First-principles data

An O atom (bonded to 3 In; 1.91 Å from the defect) at interstitial H (charge +1; as a hydroxyl; nearest metals In at 2.9 Å, In at 2.9 Å, In at 2.9 Å, In at 3.1 Å and In at 3.1 Å) in amorphous In2O3 was studied in r2SCAN meta-GGA (remark: not checked against measurements; a learned potential made the glass; without the cell's charged background, about 0.2 eV higher per unit of positive charge; with the core hole its sign may differ), where its O 1s XPS binding energy shift (initial-state approximation) referenced to the mean of all O sites in the defect-free film equals 0.22 eV and its initial-state O 1s core-level binding energy shift relative to the same atom in the defect-free structure equals 0.33 eV.
Within harmonic transition-state theory on r2SCAN+rVV10//rev-vdW-DF2, the reaction MoO2Cl2* + Zn* → MoO2Cl* + ZnCl* on Mo(110) precovered with 14.3 Zn per nm² (cell cross-section 1.12 nm^2) (remark: the same calculation in rev-vdW-DF2 missed its lab check on clean surfaces' barriers; the barrier may be too low, as DFT didn't follow the whole path; DFT didn't follow the whole path; may be too fast, as any rise to the separated fragments isn't counted) is found to have a 200 °C forward rate constant per site at unit coverages, log10(k/s⁻¹) of 13.0, a 300 °C forward rate constant per site at unit coverages, log10(k/s⁻¹) of 13.1 and a 400 °C forward rate constant per site at unit coverages, log10(k/s⁻¹) of 13.1.
Within transition-state theory on r2SCAN+rVV10, the reaction Si2H6(g) → SiH3* + SiH3* (dissociative adsorption; the two halves go to facing atoms of two dimer rows) at whichever two nearby dimer atoms give the lowest path (bare Si and bare Si) on clean Si(001)-(2×1) under −1.5% biaxial strain (periodic surface cell, 2.29 nm²) (remark: this method missed its lab check on barriers; a state with two lone dangling bonds may have a lower, spin-polarized form) is found to have a log10 k (s⁻¹) for barrier crossing from the adsorbed state, 800 °C of 9.9 and a log10 k (s⁻¹) for barrier crossing from the adsorbed state, 1000 °C of 10.3.
Within ωB97X-D3(BJ), the gas-phase reaction between Si(OCH3)4 and atomic H yielding Si(OCH2)(OCH3)3 and H2 by abstraction is found to have a new H-H bond length (product 2) of 0.76 Å and a MBO(H–H) for the new bond in product 2 of 1.00.
The etch reaction AlF3(s) + HCl(g) → AlF2Cl(g) + HF(g) of AlF3 bulk (R-3c) was studied in RPBE//r2SCAN+rVV10 (remark: only r2SCAN+rVV10 has a lab check's verdict), where its overall reaction energy per atom removed equals 2.01 eV.
An O atom (bonded to 3 In and 1 Ga at 1.98 to 2.24 Å) in non-crystalline InGaZnO4 (quenched structure 5, no defects) was studied in r2SCAN meta-GGA (remark: such values missed their lab check; a learned potential made the glass), where its electric quadrupole coupling constant C_Q of the O-17 nucleus equals 2.11 MHz and its η (EFG) equals 0.28.
Within ωB97X-D3(BJ), the transition state of the gas-phase reaction HfCpCl3 + cyclo[OSiH2OSiH2] → Hf(OSiH2OSiH2Cl)CpCl2 (singlet path; second reactant: a molecular model of a siloxane ring of two Si; surface modeled: silica) is found to have an imaginary frequency magnitude of 112 cm^-1 and a net Hirshfeld charge on the first reactant moiety of 0.12 e.
Within rev-vdW-DF2, SiHI2 adsorbed on δ-Ni2Si(100) (b < a < c setting) with Ni termination (remark: this method missed its lab check; some starts fell apart, so it may be short-lived) is found to have a formation energy relative to HI(g), SiH4(g) and H2(g) of -3.98 eV.